the gas-phase dissociative ionization e⁻ + SiH2(OH2) → SiH(OH2)⁺ + H + 2 e⁻
functional: PBE0-D3(BJ)//ωB97X-D3(BJ)
remark: not checked against measurements
0 K thermochemical threshold energy: 9.64 eV

H–B pair (neutral atoms, isolated), lowest electronic state found, head-on collision, by centre-of-mass energy
functional: scalar-relativistic PBE0
remark: not checked against measurements
distance of closest approach at 1000 eV: 0.0550 Å

gas-phase DI channel e⁻ + GeFBr3 → 2e⁻ + GeFBr2⁺ + Br
functional: PBE0-D3(BJ)//ωB97X-D3(BJ)
remark: not checked against measurements
0 K thermochemical threshold energy: 11.71 eV

the gas-phase dissociative ionization e⁻ + Fe(CO)2(NO)2 → Fe(CO)2(NO)⁺ + NO + 2 e⁻
functional: B2GP-PLYP-D3(BJ)//ωB97X-D3(BJ)
remark: not checked against measurements
0 K thermochemical threshold energy: 8.60 eV

gas-phase reaction HCl + cyclo[OSiH2OSiH2] → HOSiH2OSiH2Cl, second reactant: a molecular model of a siloxane ring of two Si; surface modeled: silica
functional: CCSD(T)//ωB97X-D3(BJ)
remark: not checked against measurements; part of the path wasn't followed, so the barrier may be higher
activation enthalpy at 298 K relative to the separated reactants on the singlet surface: 44.7 kJ/mol

orthorhombic Pca2_1 Hf0.5Zr0.5O2 with La and Ge on 12.5% and 6.25% of the cation sites and compensating V_O on 3.12% of the O sites, stress-free, one quasi-random Hf13Zr13La4Ge2O62 cell, uniform polarization reversal with oxygen crossing the cation planes, through Pbcm
functional: r2SCAN+rVV10
remark: includes an atom's hop to another site
mean anion travel with respect to the cation sublattice: 0.849 Å
average effective charge carried by an anion during switching: -2.00 e

HCHO* → CH2* + O* on the Si-terminated NbSi2(10-12) surface
functional: harmonic transition-state theory on r2SCAN+rVV10//rev-vdW-DF2
remark: the same calculation in rev-vdW-DF2 missed its lab check on barriers; the surface itself rearranges
log₁₀ of the forward rate constant k_f (s⁻¹) at 200 °C: 4.1
log₁₀ of the forward rate constant k_f (s⁻¹) at 300 °C: 5.7
log₁₀ of the forward rate constant k_f (s⁻¹) at 400 °C: 6.9
log10 of the site-normalized backward rate constant in s⁻¹ at unit coverages, 300 °C: -8.5
log10 of the reactive sticking coefficient at 300 °C: 0.0

mono-H-terminated Si(111), one H per top-layer Si, etch step (*Si)3SiCl + HCl(g) → (*Si)2SiCl2 + *SiH (HCl breaking the Si-Si back bond), 1.15 nm² cell
functional: r2SCAN+rVV10
remark: other bonds change too
ΔZPE of activation from the adsorbed state: -0.06 eV
change in zero-point energy from the separated reactants to the transition state: -0.02 eV
change in zero-point energy from the separated reactants to the product: 0.07 eV

low-density non-crystalline InGaZnO4 (mass density 4.75 g/cm³), In atom (neighbours O at 2.09, 2.11, 2.14, 2.14 and 2.29 Å; nearest metal Ga at 3.08 Å; 3.02 Å from the defect) at an O vacancy (charge +1; the missing O was bonded to 1 Ga and 2 Zn; nearest metals Ga at 1.8 Å, Zn at 2.6 Å, Zn at 2.8 Å, In at 3.0 Å and Ga at 3.7 Å)
functional: DFT (r2SCAN)
remark: not checked against measurements; a learned potential made the glass; this method's Ga and In couplings were 30 to 70% too small in two measured radicals; the isotropic part lacks core polarization; this form is never the stable one in HSE06
Fermi contact term for ¹¹⁵In: -22.1 MHz
A_min(¹¹⁵In) (hyperfine principal value of smallest magnitude): -19.7 MHz
intermediate-magnitude principal value of the ¹¹⁵In hyperfine tensor: -22.5 MHz
largest-magnitude principal value of the ¹¹⁵In hyperfine tensor: -24.0 MHz

elementary step AlHI2* → AlI2* + H* at the Al/Ir-terminated (110) surface of IrAl
functional: harmonic transition-state theory on rev-vdW-DF2
remark: this method missed its lab check on barriers
log10 of the site-normalized backward rate constant in s⁻¹ at unit coverages, 300 °C: 10.7
log10 of the reactive sticking coefficient at 300 °C: 0.0

gas-phase dissociation MoCp(OMe)2⁻ → Mo(OMe)2 + Cp⁻
functional: ωB97M-V//ωB97X-D3(BJ)
remark: not checked against measurements; a ground state's spin is unsure
0 K dissociation energy: 2.59 eV

antipolar orthorhombic (Pbca) ZrO2 with La on 12.5% of the cation sites, Ce on 6.25% of the cation sites and compensating vacancies on 3.12% of the O sites, stress-free, one quasi-random Zr26La4Ce2O62 cell
functional: HSE06 on r2SCAN+rVV10 geometries
remark: not checked against measurements; the polar phase is strongly distorted; the antipolar phase is strongly distorted
relative energy (polar Pca2_1 phase = 0): 9.1 meV per formula unit

Hf2Al [I4/mcm]
functional: RPBE//rev-vdW-DF2
Δ_fH at T = 298 K within the harmonic approximation: -0.269 eV atom⁻¹

amorphous phase of Nb2O5, reaction Nb-O + H2O → Nb-OH + H-O of one molecule with one Nb-O bond, at one 2 Å bond picked as typical, with the attacked Nb bonded to 6 O, and the leaving O to 2 Nb at an angle of 163° to the bond
functional: r2SCAN+rVV10
remark: barely checked against measurements; a learned potential made the glass; other bonds change too; probably about 0.2 eV too low, to judge by coupled cluster on molecules; the search is unsure in glasses with a metal; includes the molecule's move from another atom, where it may react more easily; the attacked bond doesn't fully break
activation energy E_a from the lowest-energy pre-reaction state at the bond: 1.33 eV

hexafluorobutadiene adsorbed on amorphous SiO2 with 4.1 OH per nm², coverage 0.69 per nm², intact
functional: HSE06-D3//r2SCAN+rVV10
remark: the same calculation in r2SCAN+rVV10 missed its lab check; one small patch, and a learned potential made the glass; the surface is metastable, as it has a lower form
E_ad (negative values indicate attraction to the surface): -0.64 eV

4H-SiC [P63mc], N on C's site next to O on C's site, 4H polytype, charge 0, spin 1/2, on the hexagonal site of C and the quasi-cubic site of C, about Cs symmetry, nucleus: C with 4 Si at 1.87 Å, 1.87 Å from the atom with the most spin, mean of 2 alike
functional: PBEsol on HSE06 geometries
remark: this charge is never the stable one
carbon-13 contact hyperfine coupling: 10.1 MHz
¹³C anisotropic hyperfine parameter b (A∥ = a + 2b): 2.72 MHz
Voronoi atomic spin population ρ: 0.035 electrons

hexagonal InN, La dopant on an In site (La_In)
functional: DFT (r2SCAN)
Bader charge of the La atom in charge state 0: 1.87 e

O replacing N in the TaN(001) / a-HfO2 / TaN(001) stack, 4.5 Å inside the electrode from interface 1, at a site bonded to 6 Ta, 8.0×10¹³ per cm²
functional: DFT (r2SCAN)
remark: one site in one model; not checked against measurements
ΔE_f at the gate-electrode Fermi level, O2 and N2 molecules as references: -0.89 eV

unsupported (100) nanosheet comprising 6 cationic layers of t-Hf0.5Zr0.5O2 (P42/nmc), indexed on a 3.6 × 3.6 × 5.2 Å cell, Hf and Zr in alternate planes, bare
functional: LDA on r2SCAN+rVV10 geometries
remark: not checked against measurements
bulk energy of the parent phase with respect to monoclinic P21/c bulk: 84.5 meV per cation

AlCl3 on an otherwise clean Al(111) surface, coverage 0.91 per nm², intact
functional: r2SCAN+rVV10
remark: this method missed its lab check
adsorption energy referenced to half a gas-phase Al2Cl6 molecule: -0.50 eV

CpH adsorbed on Al-terminated γ-TiAl(110)
functional: detailed balance with unit sticking on r2SCAN+rVV10//rev-vdW-DF2
remark: the same calculation in rev-vdW-DF2 missed its lab check on binding energies; the slab's lower magnetic state isn't used
log10(k_des/s⁻¹) at 200 °C: 10.3
log10(k_des/s⁻¹) at 300 °C: 11.4
log10(k_des/s⁻¹) at 400 °C: 12.2

adsorbed MoCl4 on Mo(110) with preadsorbed Cl at 8.0 atoms/nm², 1.12 nm² cell
functional: rev-vdW-DF2
remark: this method missed its lab check on clean surfaces; the layer rearranges into a higher form than its reference, and a lower one may exist; an adsorbed state may be short-lived; it may split as it lands
E_ads − E_ads(clean surface), positive if weaker: 4.96 eV

aqueous [In(C2H8N2)(OH)(H2O)3]²⁺, octahedral, singlet, ligand bound by 2 amine N; ligand, in any protonation state: ethylenediamine
functional: B3LYP-D4/C-PCM with no outer waters
largest harmonic wavenumber: 3810 cm-1

one added water molecule (whole or as two hydroxyls) in amorphous Ga-Zn oxide (Ga:Zn = 5:1), at a site beside a void where it rests at charge 0 as two hydroxyls, with O bonded to Ga at 1.90 Å, Ga at 1.93 Å, Zn at 2.18 Å, and O bonded to Ga at 1.89 Å, Fermi level at the conduction band minimum, against water vapour
functional: DFT (r2SCAN)
remark: a learned potential made the glass; not checked against measurements, and a related check on crystals missed; without dispersion; one site in one model; includes a lasting rearrangement of the glass
ΔE_f (charge 0): -0.88 eV

reaction CO* → C* + O* on Si-terminated IrSi(011) (axes b < a < c)
functional: rev-vdW-DF2
remark: this method missed its lab check
barrier height from the adsorbed reactant to the transition state: 2.46 eV
TS energy vs. gas-phase reactant: 0.95 eV

a free-standing (110) film of 8 cation layers cut from monoclinic (P21/c) HfO2, with 1 HCl taken up on each face per 38 Å² cell
functional: r2SCAN+rVV10
remark: not checked against measurements
average bond length in cation layer 1 from the surface (averaged over both surfaces): 2.122 Å
average bond length in cation layer 2 from the surface (averaged over both surfaces): 2.129 Å
average bond length in cation layer 3 from the surface (averaged over both surfaces): 2.119 Å
average bond length in cation layer 4 from the surface (averaged over both surfaces): 2.125 Å

the gas-phase dissociative electron attachment e⁻ + TaCl2Br → TaClBr⁻ + Cl
functional: ωB97M-V//ωB97X-D3(BJ)
remark: not checked against measurements; a ground state's spin is unsure
0 K thermochemical threshold energy: 3.07 eV

CCHCHCCHC adsorbed on Rh(111) with a precoverage of 4.0 CO nm⁻², 1.01 nm² cell
functional: r2SCAN+rVV10//rev-vdW-DF2
remark: the same calculation in rev-vdW-DF2 missed its lab check on clean surfaces; the slab's lower magnetic state isn't used
formation energy (reference species: CH4(g), H2(g)): 6.80 eV
E_ads − E_ads(clean surface), positive if weaker: 0.09 eV

hydroxylated anatase TiO2(001) [4.7 terminal OH nm⁻², 1.6 OH nm⁻² → Cl], 1.28 nm² cell
functional: HSE06//r2SCAN+rVV10
vacuum level offset between the modified and unmodified surfaces (modified minus unmodified), referenced to the bulk-like region of the slab: 0.47 eV

diamond (C), substitutional Au atom (Au_C), charge -1, 2 unpaired electrons
functional: DFT (PBEsol)
remark: rough, as its spin state depends on the k-points
Au self-force constant along the softest principal axis: 36.8 eV/Å²
intermediate principal value of the onsite force-constant tensor Φ_ii of the gold atom: 36.8 eV/Å²
on-site IFC of Au (stiffest axis): 47.1 eV/Å²

Si-Si bond breaking by a pair of HF molecules in water for silicon modeled as a SiH(SiH3)2-SiH3 cluster, 3 further explicit waters, etchant at 1 mol/L, its parts already together, associative path
functional: ωB97M-V/C-PCM//B3LYP-D4
remark: this method missed its lab check
Gibbs free energy of association of the separated reactants into the reactant complex at 25 °C: 38.3 kJ/mol
Gibbs free energy of the first transition state (Si-F bond formation and 2 H transfers) relative to the separated reactants at 25 °C: 130.8 kJ/mol
Gibbs energy of the addition intermediate at 25 °C measured from the isolated reactants: 127.7 kJ/mol
free-energy change at 25 °C on going from the separated reactants to the second transition state (in which Si–Si breaks and H is transferred): 147.7 kJ/mol
free energy of the product complex with respect to the isolated reactants at 25 °C: -30.8 kJ/mol

gas-phase reaction SiMe2Cl2 + NH3 → SiMeCl2(NH2) + CH4
functional: transition-state theory on ωB97M-V//PBE0-D3(BJ)
remark: not checked against measurements; the barrier from the reactants' complex may be much higher
log10 of the pseudo-first-order rate coefficient (s⁻¹) at 200 °C under 100 Pa of the co-reactant: -19.6
log10 of the pseudo-first-order rate coefficient (s⁻¹) at 300 °C under 100 Pa of the co-reactant: -15.7
log10 of the pseudo-first-order rate coefficient (s⁻¹) at 400 °C under 100 Pa of the co-reactant: -13.0